DFT results

(-111)-oriented monoclinic HfO2 after surface hydroxylation (2.3 × 10¹⁴ terminal and 2.3 × 10¹⁴ bridging OH groups/cm²), surface Hf atom (bonded to 6 O, and to C of the adsorbate; 1.9 Å below the adsorbate-free surface's top heavy atom) beside intact adsorbed GaEt3, 0.76 nm⁻² coverage by r2SCAN ΔSCF on r2SCAN+rVV10 geometries (remark: its lab check passed, but had no case like this; less sure for a transition metal in a compound) -> core-level Hf 4f7/2 binding-energy shift (relative to the substrate's own line) 0.14 eV, initial-state part of the Hf 4f7/2 shift (relative to the substrate's own line) 0.14 eV, final-state (screening) part of the Hf 4f7/2 shift (relative to the substrate's own line) 0.00 eV
bare Si-Co-Si-terminated CoSi2(111) surface, reaction Hf(NMe2)4 → C8H23HfN4* + H* (by C-H scission; Hf(NMe2)4 = tetrakis(dimethylamido)hafnium), A = 1.10 nm², P = 10 Pa by transition-state theory on optB88-vdW//r2SCAN+rVV10 (remark: r2SCAN+rVV10 missed its lab check on sticking probabilities; assumes that the H is carried off; with estimated vibrations) -> log10 of the net rate per site in s⁻¹, ignoring competing reactions (150 °C) -1.3, log10 of the net rate per site in s⁻¹, ignoring competing reactions (250 °C) 1.4, log10 of the net rate per site in s⁻¹, ignoring competing reactions (350 °C) 3.2, log10 of the net rate per site in s⁻¹, ignoring competing reactions (450 °C) 3.6
surface reaction PO(ads) → O(ads) + P(ads) on Ru(0001) by optB88-vdW//rev-vdW-DF2 (remark: not checked against measurements) -> reaction energy (each species adsorbed separately) -0.81 eV
F at the Σ3(111)[1-10] symmetric tilt CTB of fcc Rh, dopant on Rh site, 3.2 dopant atoms/nm² by r2SCAN + Landauer transport (remark: this method missed its lab check on pure metals' clean boundaries; may not be converged) -> specific resistance added to the clean boundary's 0.228 fΩ m², specific resistance 0.301 fΩ m², mean electron reflection probability 40.0 %, Landauer conductance per area 1.327 ×10¹⁵ S/m²
single Co adatom on one-layer WSe2 by DFT (PBEsol) (remark: the same calculation in r2SCAN+rVV10 missed its lab check on barriers; assumes that the spin changes freely along the path) -> hopping diffusion barrier in the easiest direction 1.400 eV
Al7InN8 [Cm, no. 8], interstitial argon atom (Ar_i), alloy with ordered site occupancies by HSE06 hybrid DFT -> distance from the Ar atom to its nearest neighbour, N (charge +2) 1.77 Å, distance from the Ar atom to its nearest neighbour, N (charge +1) 2.07 Å, distance from the Ar atom to its nearest neighbour, Al (charge 0) 2.12 Å
tantalum disilicide [P6222, no. 180], interstitial fluorine atom (F_i), a further low-energy site, F surrounded by 2 Si and 1 Ta, offset 1.16 Å from the closest undisplaced Si position by r2SCAN meta-GGA -> shortest F-Si distance 1.80 Å, shortest F-Ta distance 2.12 Å
beta-silicon nitride, vacancy-magnesium pair (VN–MgSi), charge -2, spin 1/2, on the N site with 3 Si at a mean 1.73 Å, about Cs symmetry, nucleus: Si with 3 N at 1.77 to 1.78 Å, 2.95 Å from the atom with the most spin by HSE06 hybrid DFT -> net spin on the atom (in its Voronoi cell) 0.283 electrons, net s spin on the atom (in its PAW sphere) 0.076 electrons, net p spin on the atom (in its PAW sphere) 0.092 electrons, net d spin on the atom (in its PAW sphere) 0.005 electrons
H2O adsorbed on hydroxylated hexagonal La2O3(0001), with 10.0 OH per nm², coverage 0.83 per nm², intact by RPA+rSE@PBEsol//r2SCAN+rVV10 (remark: not checked against measurements; one of several forms of this termination; the surface is metastable, as it has a lower form) -> adsorption energy (negative if bound) -0.86 eV
splitting of Ta(CH3O)3* into Ta(CH3O)2* and CH3O* on the Al3Ta(110) surface with aluminum as the outermost layer by optB88-vdW//rev-vdW-DF2 (remark: this method puts whole depositions too far uphill) -> reaction energy (each species adsorbed separately) 0.38 eV
Mo(110), with half a layer of O in threefold hollows (2×1), F atom (bonded to Mo; F-Mo 1.84 Å; one of 2 alike) of intact adsorbed MoF6, coverage 0.89 per nm² by PBEsol ΔSCF on r2SCAN+rVV10 geometries (remark: its lab check passed, but had no case like this; partly dissociated, with a bond stretched by over 18%; at best metastable, as a reacted form is lower; a bond of the surface opens) -> core-level F 1s binding energy (from the Fermi level, calibrated to one measured line) 683.90 eV
SF6 adsorbed on a bare MgO(100) slab, adsorbed as the whole molecule, 0.71 per square nanometre by HSE06-D3//r2SCAN+rVV10 (remark: not checked against measurements) -> adsorption energy (negative if bound) -0.32 eV